Simulation summary

HgMgS2 (space group Pmc21, orthorhombic), at T = 300 K / r2SCAN meta-GGA / median vg of heat-carrying phonons along the direction of lowest κ: 1.1 km/s / median lifetime of heat-carrying phonons along the direction of lowest thermal conductivity: 14 ps